Simulation summary

crystal & symmetry & case & theory & remark & result \\
\hline
(010)-oriented Fe₃Co₂Ni surface & Cmmm, orthorhombic & 11.7 Å thick & PBE & - & electronic density of states near the Fermi level (within about 0.2 eV) 0.991 states/eV per atom; spin polarization near the Fermi level -67.73 %; maximum local spin moment 2.931 μB \\
(100)-oriented AlSb surface & Cmcm, orthorhombic & 8.2 Å thick & LDA & doubtful & electronic density of states near the Fermi level (within about 0.2 eV) 0.523 states/eV per atom \\
(010)-oriented CoCuAl₂ surface & Pmc2₁, orthorhombic & 10.2 Å thick & vdW-DF-C09 & - & electronic density of states near the Fermi level (within about 0.2 eV) 0.590 states/eV per atom \\
ZrMoP2 & P-6m2 & (11-20) surface, 8.2 Å film & PBE & - & electronic density of states near the Fermi level (within about 0.2 eV) 0.649 states/eV per atom \\
L10 TiGa & P4/mmm & (101) surface, 9.1 Å film & PBE & - & electronic density of states near the Fermi level (within about 0.2 eV) 1.064 states/eV per atom \\
2H-Ag & - & - & PBE & - & electronic density of states near the Fermi level (within about 0.2 eV) 0.295 states/eV per atom \\
TiPtSTe₃ & Pm, monoclinic & 2D sheet, thickness of 2 layers & r2SCAN+rVV10 & - & electronic density of states near the Fermi level (within about 0.2 eV) 0.184 states/eV per atom \\
Ti₃CoPd₂Ge₃ & Amm2, orthorhombic & - & PBE & - & electronic density of states near the Fermi level (within about 0.2 eV) 0.774 states/eV per atom; polycrystalline shear modulus in the Voigt-Reuss-Hill approximation 64.70 GPa; Young's modulus E in the Hill approximation 170.3 GPa \\
(010)-oriented MnFeCo₂ surface & Immm, orthorhombic & 6.1 Å thick & PBE & doubtful & electronic density of states near the Fermi level (within about 0.2 eV) 1.014 states/eV per atom \\
(001)-oriented Co2Si-type Ni₂Ge surface & - & 10.9 Å thick & PBE & - & electronic density of states near the Fermi level (within about 0.2 eV) 0.540 states/eV per atom \\
ZrTaC₂ & R-3m, rhombohedral & - & LDA & - & electronic density of states near the Fermi level (within about 0.2 eV) 0.285 states/eV per atom; mean Fermi velocity ⟨vF⟩ 7.187 10⁵ m/s \\
PdTiMoS6 & Cm & - & PBE & - & electronic density of states near the Fermi level (within about 0.2 eV) 0.203 states/eV per atom \\
HfNbC2 & R-3m & - & PBEsol & - & electronic density of states near the Fermi level (within about 0.2 eV) 0.325 states/eV per atom; mean Fermi velocity ⟨vF⟩ 6.278 10⁵ m/s \\
Au3Bi & Pmmn & (100) surface, 4.6 Å film & MS2 & doubtful & electronic density of states near the Fermi level (within about 0.2 eV) 0.318 states/eV per atom \\
PtTe & R-3m & (11-20) surface, 7.9 Å film & PBEsol & - & electronic density of states near the Fermi level (within about 0.2 eV) 0.505 states/eV per atom \\
Pd2PtCo3O6 & C2/m & (100) surface, 12.7 Å film & LDA & - & electronic density of states near the Fermi level (within about 0.2 eV) 0.448 states/eV per atom \\
HgTe & I-4m2, tetragonal & - & r2SCAN+rVV10 & - & electronic density of states near the Fermi level (within about 0.2 eV) 0.369 states/eV per atom; mean Fermi velocity ⟨vF⟩ 11.58 10⁵ m/s \\
(001)-oriented HfZr₂N₃ surface & I4/mmm, tetragonal & 20.6 Å thick & LDA & - & electronic density of states near the Fermi level (within about 0.2 eV) 0.351 states/eV per atom \\
PdNi & - & (110) film, about 9 Å thick ({100} on the underlying cubic axes), with Ru for the outermost Pd & r2SCAN & - & electronic density of states near the Fermi level (within about 0.2 eV) 0.978 states/eV per atom; spin polarization near the Fermi level -54.80 %; maximum local spin moment 2.016 μB \\
(110)-oriented CsCl-type CoAl surface & - & 12.0 Å thick & vdW-DF-cx & - & electronic density of states near the Fermi level (within about 0.2 eV) 0.509 states/eV per atom \\
HfVN2 & P-6m2 & (11-20) surface, 7.3 Å film & PBE & - & electronic density of states near the Fermi level (within about 0.2 eV) 0.636 states/eV per atom \\
(11-20)-oriented PtSb₂ surface & P-3m1, trigonal & 5.9 Å thick & PBEsol & - & electronic density of states near the Fermi level (within about 0.2 eV) 0.550 states/eV per atom \\
dhcp Al & P63/mmc & (10-10) surface, 9.9 Å film & PBE & doubtful & electronic density of states near the Fermi level (within about 0.2 eV) 0.517 states/eV per atom \\
HfTi₂N₃ & I4/mmm, tetragonal & - & AM05 & - & electronic density of states near the Fermi level (within about 0.2 eV) 0.354 states/eV per atom \\
LaPt2GeSi & P4/nmm & - & PBEsol & - & electronic density of states near the Fermi level (within about 0.2 eV) 0.553 states/eV per atom \\
(001)-oriented pyrite PdSe₂ surface & - & 9.5 Å thick & r2SCAN & doubtful & electronic density of states near the Fermi level (within about 0.2 eV) 0.379 states/eV per atom \\
WGeSi & - & (100) film, about 8 Å thick & PBE & - & electronic density of states near the Fermi level (within about 0.2 eV) 0.556 states/eV per atom \\
CoNiSi₂ & - & (010)-oriented slab, about 12 Å thick, orientation given in the ordered crystal's axes, with iridium in place of the outermost cobalt & PBE & - & electronic density of states near the Fermi level (within about 0.2 eV) 0.438 states/eV per atom \\
Ni2InSb & Pmn21 & (100) surface, 5.7 Å film & RPBE & - & electronic density of states near the Fermi level (within about 0.2 eV) 0.731 states/eV per atom \\
(001)-oriented HfTa₂C₃ surface & I4/mmm, tetragonal & 6.7 Å thick & PBEsol & doubtful: the k-mesh, or the interpolation on it, may be too coarse & electronic density of states near the Fermi level (within about 0.2 eV) 0.241 states/eV per atom \\
Cu3Al2 & - & (001) film, about 10 Å thick ({103} on the underlying tetragonal axes), with In for the outermost Al & PW91 & doubtful & electronic density of states near the Fermi level (within about 0.2 eV) 0.330 states/eV per atom \\
IrCo₂Ni & - & (100)-oriented slab, ~10 Å thick ({100} of the parent tetragonal lattice) & PBE & - & electronic density of states near the Fermi level (within about 0.2 eV) 1.295 states/eV per atom; spin polarization near the Fermi level -36.20 %; maximum local spin moment 1.963 μB \\